Calculated properties

the orthorhombic Al9Nb2Ta (001) surface (Immm, orthorhombic) (11.5 Å thin film) was studied in r²SCAN, where its average nearest-neighbor distance equals 2.692 Å, its film thickness (nucleus to nucleus) equals 9.580 Å and its separation of the closest pair of atoms equals 2.658 Å.